Calculated properties

Crystal  Space group  Theory  Result
Hf2TiPd4As4  Pm  DFT-r2SCAN  formation energy -0.81 eV per atom
Co6Ga5Ge  Cmmm  DFT-r2SCAN  magnetic moment 0.00 μB per atom
Nb1 Pd14 Sb1  P4/mmm  DFT-r2SCAN  absorption of a small sphere in water (400 to 700 nm) 13 μm²/μm³; absorption of a small sphere in water (700 to 1350 nm) 3.3 μm²/μm³
Cu2 Ir1  C2/m  DFT-r2SCAN  formation energy 0.05 eV per atom
C5H6N2O2S  P-1  DFT-HSE06  calculated band gap 3.60 eV
Al4 Ni1 Sc1  Cmcm  DFT-r2SCAN  absorption of a small sphere in water (400 to 700 nm) 11 μm²/μm³; absorption of a small sphere in water (700 to 1350 nm) 4.2 μm²/μm³
Ba1 Ge2 Pt1  Cmcm  DFT-r2SCAN  nearest neighbours (Pt–Ge) 2.52 Å; nearest neighbours (Ba–Ge) 3.37 Å
TiNb3Ga4  Pmn21  DFT-r2SCAN  plasma frequency 2.79 eV; rms Fermi velocity 3.49 ×10⁵ m/s; resistivity times mean free path 23.3 ×10⁻¹⁶ Ω m²; lowest plasma frequency 2.73 eV; highest plasma frequency 2.88 eV; resistivity times mean free path along best axis 21.2 ×10⁻¹⁶ Ω m²
C13H12ClNO2  P-1  r2SCAN+rVV10  quadrupole coupling size (Cl) 67.3 MHz; highest NQR line (Cl) 33.8 MHz
Ni1 Pt1 Rh2  P4/mmm  DFT-r2SCAN  reflectance (450 nm) 73 %; reflectance (550 nm) 76 %; reflectance (633 nm) 78 %; reflectance (650 nm) 78 %
Ca1 Pt4 Sn12  Im-3  DFT-r2SCAN  states at Fermi level with spin-orbit coupling 0.48 per eV per atom
In1 P2 Se6 Tl1  P-1  r2SCAN+rVV10  calculated least direct gap 1.86 eV; calculated band gap with spin-orbit coupling 1.74 eV
Fe2Sc2O7  Fd-3m  r2SCAN+U  states at the Fermi level per eV per atom of its element (Fe 3d) 0.19; states at the Fermi level per eV per atom of its element (Sc 3d) 0.019; states at the Fermi level per eV per atom of its element (O 2p) 0.19
Ag4 Al1 In2  Cm  DFT-r2SCAN  formation energy 0.02 eV per atom
Ti2Pt2InBi  I-42d  DFT-r2SCAN  bulk over shear modulus 2.72; longitudinal sound speed 4.29 km/s; transverse sound speed 2.13 km/s; mean sound speed 2.39 km/s; Debye temperature 260 K; minimum lattice thermal conductivity 0.63 W/(m K)
Au6 Cu1  P4/mmm  DFT-r2SCAN  bulk modulus 137 GPa
Bi1 Ge2 Li1 O6  C2/c  DFT-r2SCAN  volume 13.7 Å³ per atom
Ag1 Cu2 F4  C2/c  DFT-HSE06  calculated band gap 0.39 eV
Pt2 Ti5 V1  P-4m2  DFT-r2SCAN  plasma frequency 2.01 eV; rms Fermi velocity 1.77 ×10⁵ m/s; resistivity times mean free path 23.5 ×10⁻¹⁶ Ω m²; lowest plasma frequency 1.74 eV; highest plasma frequency 2.13 eV; resistivity times mean free path along best axis 21.4 ×10⁻¹⁶ Ω m²
Ca2 Ni2 Si1  C2/c  DFT-r2SCAN  mean Bader basin volume (Ca) 14.1 Å³; mean Bader basin volume (Ni) 20.9 Å³; mean Bader basin volume (Si) 22.8 Å³
Cl6 Cs2 Rb1 Ru1  Fm-3m  r2SCAN+rVV10  site moments (Ru) 0.74 μB
Li2 Pb2 Pd1  Fddd  DFT-r2SCAN  plasma frequency 5.14 eV; rms Fermi velocity 7.71 ×10⁵ m/s; resistivity times mean free path 14.8 ×10⁻¹⁶ Ω m²; lowest plasma frequency 4.63 eV; highest plasma frequency 5.38 eV; resistivity times mean free path along best axis 13.5 ×10⁻¹⁶ Ω m²
C5 Hf8 N3  R-3m  DFT-r2SCAN  states at Fermi level with spin-orbit coupling 0.20 per eV per atom; cohesive energy with spin-orbit coupling 7.74 eV/atom
Pd6In2B  Fm-3m  DFT-r2SCAN  mean Bader charge (Pd) -0.32 e; mean Bader charge (In) 0.80 e; mean Bader charge (B) 0.33 e